Calculated properties

With transition-state theory on rev-vdW-DF2//r2SCAN+rVV10, we obtain for WF6 adsorbed on Mo(110) (clean surface) (surface cell area 1.12 nm², p = 10 Pa) (remark: this method missed its lab check on desorption; the adsorbed molecule has a nearly broken bond) a log10 of the equilibrium fractional coverage of the molecular (non-dissociated) precursor state at 250 °C, ignoring its reactions of 0.0.
With transition-state theory on optB88-vdW//r2SCAN+rVV10, we obtain for tricarbonyl(cycloheptatriene)molybdenum adsorbed on a full inhibitor layer of bis(dimethylamino)dimethylsilane (bound by SiMe2(NMe2)2 → SiC4H12N* + C2H6N*; 1.3 per nm²), less one molecule per cell, on bare W(110) (1.48 nm² cell, gas at 10 Pa) (remark: not checked against measurements; the adsorbed molecule has taken so much charge that it has all but reacted; with estimated vibrations) a log10 of the equilibrium fractional coverage of the molecular (non-dissociated) precursor state at 250 °C, ignoring its reactions of 0.0.
With transition-state theory on optB88-vdW//r2SCAN+rVV10, we obtain for TiCl4 adsorbed on a full inhibitor layer of aniline (bound by aniline + OH* → C6H6N* + H2O; 2.7 per nm²) on amorphous TiO2 with 4.1 OH/nm² (surface cell area 1.46 nm², p = 10 Pa) (remark: not checked against measurements; one patch of a glass that a learned potential made; with estimated vibrations) a log10 of the equilibrium fractional coverage of the molecular (non-dissociated) precursor state at 250 °C, ignoring its reactions of 0.0.
Calculations on bis(ethylcyclopentadienyl)ruthenium adsorbed on a full inhibitor layer of benzotriazole (bound by benzotriazole + OH* → C6H4N3* + H2O; 2.1 per nm²), less one molecule per cell, on amorphous SiO2 with 4.1 OH/nm² (surface cell area 1.45 nm², p = 10 Pa) with transition-state theory on rev-vdW-DF2//r2SCAN+rVV10 (remark: not checked against measurements; a better pose may have been missed; one patch of a glass that a learned potential made; the reference layer relaxed to a lower form; the slab has a lower form; with estimated vibrations) yield a log10 of the equilibrium fractional coverage of the molecular (non-dissociated) precursor state at 250 °C, ignoring its reactions of -7.5.
Calculations on (2,4-dimethylpentadienyl)(ethylcyclopentadienyl)ruthenium adsorbed on a full inhibitor layer of butylphosphonic acid (bound by BuPO3H2 → PC4H10O3* + ½ H2; 5.7 per nm²), less one molecule per cell, on Ru(0001) (clean surface) (surface cell area 1.57 nm², p = 10 Pa) with transition-state theory on optB88-vdW//r2SCAN+rVV10 (remark: not checked against measurements; the reference layer relaxed to a lower form; with estimated vibrations) yield a log10 of the equilibrium fractional coverage of the molecular (non-dissociated) precursor state at 250 °C, ignoring its reactions of -8.5.
With transition-state theory on HSE06-D3(BJ)//r2SCAN+rVV10, we obtain for dichlorobis(cyclopentadienyl)hafnium adsorbed on a full inhibitor layer of acetylacetone (enol) (bound by Hacac + NH2* → C5H7O2* + NH3; 3.4 per nm²) on a-Si3N4 slab terminated by NH2 (4.3 nm⁻²) and NH (4.3 nm⁻²) (surface cell area 1.16 nm², p = 10 Pa) (remark: not checked against measurements; one patch of a glass that a learned potential made; the slab has a lower form; with estimated vibrations) a log10 of the equilibrium fractional coverage of the molecular (non-dissociated) precursor state at 250 °C, ignoring its reactions of -6.8.
With transition-state theory on r2SCAN+rVV10, we obtain for methoxo(methyl)bis(methylcyclopentadienyl)hafnium adsorbed on a full inhibitor layer of aniline (bound by aniline + OH* → C6H6N* + H2O; 4.2 per nm²) on amorphous HfO2 with 6.7 OH/nm² (surface cell area 1.19 nm², p = 10 Pa) (remark: not checked against measurements; one patch of a glass that a learned potential made; with estimated vibrations) a log10 of the equilibrium fractional coverage of the molecular (non-dissociated) precursor state at 250 °C, ignoring its reactions of -8.0.
With transition-state theory on HSE06-D3(BJ)//r2SCAN+rVV10, we obtain for H2O adsorbed on a full inhibitor layer of acetylacetone (enol) (bound by Hacac + OH* → C5H7O2* + H2O; 3.0 per nm²) on hydroxylated monoclinic ZrO2 (-111) surface with a bridging OH density of 4.5 nm⁻² (surface cell area 1.33 nm², p = 10 Pa) (remark: r2SCAN+rVV10 missed its lab check on layers' densities and losses) a log10 of the equilibrium fractional coverage of the molecular (non-dissociated) precursor state at 250 °C, ignoring its reactions of -5.8.
Calculations on ethanol adsorbed on a-WO3 with 4.1 OH/nm² (W native oxide model) (surface cell area 1.46 nm², p = 10 Pa) with transition-state theory on optB88-vdW//r2SCAN+rVV10 (remark: not checked against measurements; one patch of a glass that a learned potential made) yield a log10 of the equilibrium fractional coverage of the molecular (non-dissociated) precursor state at 250 °C, ignoring its reactions of -4.8.
With transition-state theory on optB88-vdW//r2SCAN+rVV10, we obtain for (1-ethyl-1,4-cyclohexadiene)(ethylbenzene)ruthenium adsorbed on Cu2O(100) with 5.6 bridging OH per nm² (a model of copper's native oxide) (1.43 nm² cell, gas at 10 Pa) (remark: not checked against measurements; crowded by its periodic images) a log10 of the equilibrium fractional coverage of the molecular (non-dissociated) precursor state at 250 °C, ignoring its reactions of -3.6.
Calculations on bis(tert-butylimido)bis(dimethylamido)molybdenum adsorbed on a full inhibitor layer of butanal (bound by butanal → C4H7O* + ½ H2; 5.6 per nm²), less one molecule per cell, on bare TiN(100) (1.78 nm² cell, gas at 10 Pa) with transition-state theory on rev-vdW-DF2//r2SCAN+rVV10 (remark: not checked against measurements; with estimated vibrations) yield a log10 of the equilibrium fractional coverage of the molecular (non-dissociated) precursor state at 250 °C, ignoring its reactions of -10.4.
Calculations on H2O adsorbed on a full inhibitor layer of 3-hexyne (bound by hexyne → C6H9* + ½ H2; 2.7 per nm²) on bare Cu(111) (1.48 nm² cell, gas at 10 Pa) with transition-state theory on optB88-vdW//r2SCAN+rVV10 (remark: r2SCAN+rVV10 missed its lab check on layers' densities and losses) yield a log10 of the equilibrium fractional coverage of the molecular (non-dissociated) precursor state at 250 °C, ignoring its reactions of -7.3.